DFT results

| formula | space group | case | theory | remark | net magnetization [μB/atom] | experiment |
|---|---|---|---|---|---|---|
| Ir1 Sn1 U1 | P6̄2m | - | PBEsol+SOC | - | 0.59 | - |
| Al3 Co2 Pt1 (110) | P4/mmm | 7.9 Å thick film | HSE06 hybrid DFT | - | 0.39 | - |
| Mg1 Mn1 Sc2 | P4/mmm | - | LDA+SOC | - | 0.18 | - |
| oP10-CrB₄ (001) | - | 8.5 Å thick film | r2SCAN meta-GGA | - | 0.11 | - |
| K1 Pr1 S2 (112̄0) | R3̄m | 4.1 Å thick film | r2SCAN meta-GGA | - | 0.50 | - |
| Mg1 Ni1 O4 Zn2 | Cmmm | - | vdW-DF-cx+U+SOC | - | 0.25 | - |
| Cr2 La1 P2 (101) | I4/mmm | 3.6 Å thick film | rev-vdW-DF2 | - | 0.08 | - |
| Fe1 O6 Pb2 Ta1 (100) | I4/m | 5.6 Å thick film | rMS-RPBEl | not the ground state | 0.50 | - |
| YMn2Si2 | I4/mmm | (100) surface, 7.7 Å film | optB86b-vdW | - | 0.76 | - |
| Fe3 Rh1 Ti4 | P4/mmm | - | DFT (PBEsol) | - | 0.05 | - |
| B2 Co1 Cr2 | P4/mbm | - | HISS | - | 1.10 | - |
| Co1 Ir4 Ru4 | - | (100)-cut slab, ~8 Å thick, indexed on the ordered crystal's axes, outermost Ir replaced by Rh | DFT (PBEsol) | - | 0.11 | - |
| Ni3 Pt1 | C2/m | - | HSE06 hybrid DFT | - | 0.77 | Ni0.75Pt0.25 (alloy): saturation moment per atom 0.44 μB |
| EuHg | Pm-3m | (110) surface, 5.4 Å film | HSE06 hybrid DFT | - | 3.70 | - |
| Co1 Fe3 Mn1 | Imm2 | - | SCAN+rVV10 | - | 2.48 | - |
| Al1 Ga3 Ir2 Mn4 Pt2 Rh4 | Fmm2 | - | r2SCAN meta-GGA | - | 1.15 | - |
| Cu1 Pr1 Sb2 (100) | P4/nmm | 4.3 Å thick film | DFT (PBEsol) | - | 0.60 | - |
| Au2 Ho1 | I4/mmm | - | HISS | - | 1.36 | - |
| Ag3 Au1 Pd4 V4 | C2 | - | WC | - | 0.00 | - |
| Au1 Ti1 | - | (100)-cut slab, ~14 Å thick, outermost Au replaced by Pt | HSE06 hybrid DFT | doubtful | 0.64 | - |
| Fe2 Ni7 (0001) | P3̄1m | 18.1 Å thick film | DFT (PBEsol) | - | 1.09 | - |
| Co2 Sc1 Zr1 | Fm3̄m | - | DFT (PBEsol) | doubtful | 0.25 | - |
| Al1 Fe2 (110) | I4₁/amd | 7.6 Å thick film | HISS | - | 1.90 | - |
| Al2 Co2 Ni1 Pt1 | P4mm | - | r2SCAN meta-GGA | - | 0.27 | - |
| MgIrCoAl | F-43m | (110) surface, 4.2 Å film | HSE06 hybrid DFT | - | 0.50 | - |
| Co2 Mo4 Nb1 Ti5 | I4/mmm | - | r2SCAN meta-GGA | - | 0.06 | - |
| Ce6 Co1 Sn2 | P6̄2m | - | optB88-vdW | doubtful | 0.11 | - |
| Co1 Ni3 (112̄0) | R3̄m | 4.9 Å thick film | r2SCAN meta-GGA | - | 1.08 | - |
| Cu6 Mn1 Pt2 (100) | C2/m | 10.5 Å thick film | r2SCAN meta-GGA | not the ground state | 0.49 | - |
| Al4 Co1 Gd2 Ge2 | I4/mmm | - | r²SCAN+SOC | - | 1.58 | - |
| Au1 Br6 Cs2 Mn1 (100) | I4/mmm | 15.4 Å thick film | HSE06 hybrid DFT | - | 0.40 | - |
| F2 Ni1 S6 | C2/m | freestanding sheet, 2L | r²SCAN+rVV10 | not the ground state | 0.22 | - |